Calculations on tetragonal SnGeO2 (space group P4mm) with rVV10 yield an average electron effective mass of 0.30 m_e.